Computed values

crystal & system & functional & remark & result \\
\hline
a-InGaZnO (In:Ga:Zn = 5:1:3) & O atom (bonded to 3 In and 1 Zn; 2.66 Å from the defect) at interstitial H (charge -1; as H on metal; nearest metals Zn at 1.7 Å, In at 1.7 Å, Zn at 2.5 Å, In at 3.1 Å and In at 3.3 Å) & LAK on r²SCAN geometries & such values missed their lab check; a learned potential made the glass; usually not the lowest form at this charge & ¹⁷O NMR quadrupolar coupling parameter C_Q -1.08 MHz \\
amorphous InGaZnO$_{4}$ generated with a cooling rate of 270 K/ps & O atom (bonded to 3 Zn; to 4 Zn without the defect; 2.85 Å from the defect) at interstitial H (charge +1; as a hydroxyl; nearest metals Zn at 2.4 Å, Zn at 2.5 Å, Zn at 2.6 Å, Ga at 2.6 Å and In at 2.6 Å) & HSE06 on r²SCAN geometries & such values missed their lab check; a learned potential made the glass & ¹⁷O NMR quadrupolar coupling parameter C_Q 5.71 MHz \\
amorphous indium zinc oxide with an atomic In:Zn ratio of 1:1 & O atom (bonded to 2 In and 2 Zn; 3.94 Å from the defect) at an O vacancy holding two H (charge +2; as one H on metal and a hydroxyl; the missing O was bonded to 4 In; nearest metals In at 2.0 Å, In at 2.1 Å, In at 2.4 Å, In at 2.6 Å and In at 3.5 Å) & HSE06 on r²SCAN geometries & such values missed their lab check; a learned potential made the glass & ¹⁷O NMR quadrupolar coupling parameter C_Q -2.51 MHz \\
a-InGaZnO (In:Ga:Zn = 1:3:2) & O atom (bonded to 2 In and 1 Ga at 1.84 to 2.16 Å), no defects, quench #3 & DFT-r2SCAN & such values missed their lab check; a learned potential made the glass & ¹⁷O NMR quadrupolar coupling parameter C_Q 5.39 MHz; asymmetry η$_{Q}$ of the quadrupole coupling tensor 0.77 \\